1. orthorhombic PtPdAgZn (Pmmm, orthorhombic): HSE06 density of states within about 0.2 eV of the Fermi level 0.271 states/eV per atom, mean Fermi velocity 8.609 10⁵ m/s, shear modulus (Hill average) 38.43 GPa, Young's modulus (Hill average) 106.3 GPa, Poisson's ratio (Hill average) 0.384, longitudinal speed of sound in a polycrystal 3.980 km/s
2. tetragonal La3Cd2 (I4/mmm, tetragonal): WC density of states within about 0.2 eV of the Fermi level 1.336 states/eV per atom
3. triclinic CuInSiTe3Se (P1, triclinic): PBEsol (remark: doubtful) mean electron effective mass 0.11 m_e
4. Ge (P43212), +3.38% shear strain between [110] and [001]: PBEsol calculated smallest direct gap 0.404 eV
5. rhombohedral Pb5SSe4 (R3m, rhombohedral): GW (G0W0@r2SCAN) calculated smallest direct gap 1.938 eV
6. tetragonal ZrInGa2 (I-4m2, tetragonal): HSE06 calculated band gap 0.00 eV
7. tetragonal Y2Lu2O (P4/mmm, tetragonal): PBEsol volume 22.3 Å³/atom
8. AgCu2Br4 (I-4): r2SCAN density of states within about 0.2 eV of the Fermi level 1.001 states/eV per atom
9. Ni7Al (I4/mmm): PBEsol (remark: without LO-TO splitting) highest zone-center phonon frequency 344 cm-1
10. InGaN2 (R3m), +2% biaxial strain in the (0001) plane: PBEsol volume 13.8 Å³/atom
11. tetragonal HfZrMoRh (P4mm, tetragonal): optB88-vdW formation energy -0.52 eV/atom
12. monoclinic CaMg3Se4 (Cm, monoclinic), uniaxial strain ε = -1.2% along [010]: r2SCAN lattice constant a 15.83 Å, lattice constant b 4.274 Å, lattice constant c 7.601 Å, density 3.148 g/cm³, mean distance to the nearest neighbour 2.597 Å, shortest distance from Mg to its first shell of neighbours 2.540 Å